Computed values

decomposition of adsorbed CH3NH to adsorbed CH3 and adsorbed NH on the Mo(111) surface
functional: rev-vdW-DF2
remark: this method missed its lab check
barrier height from the adsorbed reactant to the transition state: 1.55 eV

cyclo[CCCH2CH2CH(O)CHCH2CH2]_ads → cyclo[CCCH2CH2CCH(O)CH2CH2]_ads + H_ads at the iridium (211) surface
functional: RPBE//rev-vdW-DF2
barrier height from the adsorbed reactant to the transition state: 1.34 eV

SiFI3* → SiFI2* + I* on Ni/Si-terminated NiSi(111)
functional: r2SCAN+rVV10//rev-vdW-DF2
remark: the same calculation in rev-vdW-DF2 missed its lab check
barrier height from the adsorbed reactant to the transition state: 0.24 eV
transition-state energy relative to the gas-phase reactant: -0.53 eV

reaction Rh(cod)(Cp)* → Rh(cyclo[CCHCHCHCH])(cod)* + H* on Rh(111) precovered with 5.1 H per nm², 1.57 nm² cell, cod: 1,5-cyclooctadiene
functional: rev-vdW-DF2
remark: this method missed its lab check on clean surfaces' barriers; the barrier may be too high, as the path starts above the reactants' lowest state
barrier height from the adsorbed reactant to the transition state: 0.48 eV
ΔE_a,app (covered − clean), with gas-phase reference states: 0.04 eV

the reaction Al(CH3)2(Cp)* → Al(CH3)(Cp)* + CH3* on Al/Ir-terminated IrAl(110)
functional: rev-vdW-DF2
remark: this method missed its lab check; close to its periodic image, so may depend on the cell's size
barrier height from the adsorbed reactant to the transition state: 0.32 eV
transition-state energy relative to the gas-phase reactant: -2.75 eV

the reaction C2* → 2 C* on Mo/N-terminated β-Mo2N(001)
functional: r2SCAN+rVV10//rev-vdW-DF2
remark: the same calculation in rev-vdW-DF2 missed its lab check; the saddle has no imaginary mode on a rigid slab; a lower path, on which other bonds change too, may exist
barrier height from the adsorbed reactant to the transition state: 1.97 eV

reaction Ru(C2H5)Cp(CO)2* → Ru(CH3CH)Cp(CO)2* + H* on Ru(0001) precovered with 7.5 H per nm², in-plane cell area 1.59 nm²
functional: rev-vdW-DF2
remark: this method missed its lab check on clean surfaces' barriers
barrier height from the adsorbed reactant to the transition state: 0.27 eV
transition-state energy relative to the gas-phase reactant: -2.33 eV
ΔE_a,app (covered − clean), with gas-phase reference states: 0.20 eV

*AlH(CH3)Cl → *AlHCl + *CH3 on the Al-terminated (110) facet of Al3Ta
functional: optB88-vdW//rev-vdW-DF2
remark: the same calculation in rev-vdW-DF2 missed its lab check
barrier height from the adsorbed reactant to the transition state: 0.76 eV
transition-state energy relative to the gas-phase reactant: -1.21 eV

CH3CH2C* → CH3CHC* + H* on the Si-terminated (10-11) surface of hexagonal MoSi2
functional: RPBE//rev-vdW-DF2
barrier height from the adsorbed reactant to the transition state: 0.48 eV

reaction Al(CH3CH(CH2)CH3)2(iPr-amd)* → Al(CH3CH(CH2)CH3)(iPr-amd)* + CH3CH(CH2)CH3* on Al-terminated θ-CuAl2(001), iPr-amd: N,N'-diisopropylacetamidinate
functional: optB88-vdW//rev-vdW-DF2
remark: the same calculation in rev-vdW-DF2 missed its lab check
barrier height from the adsorbed reactant to the transition state: 0.94 eV
transition-state energy relative to the gas-phase reactant: -0.39 eV

SiH3(a) → SiH2(a) + H(a) on the Si-terminated (111) face of TiSi2, Strukturbericht C54
functional: rev-vdW-DF2
remark: this method missed its lab check
barrier height from the adsorbed reactant to the transition state: 0.20 eV

reaction TaCp(CO)4* → Ta(CO)4* + (Cp)* on Si-terminated TaSi2(10-12)
functional: r2SCAN+rVV10//rev-vdW-DF2
remark: the same calculation in rev-vdW-DF2 missed its lab check; the surface itself rearranges; DFT didn't follow the whole path
barrier height from the adsorbed reactant to the transition state: 1.26 eV
transition-state energy relative to the gas-phase reactant: -0.13 eV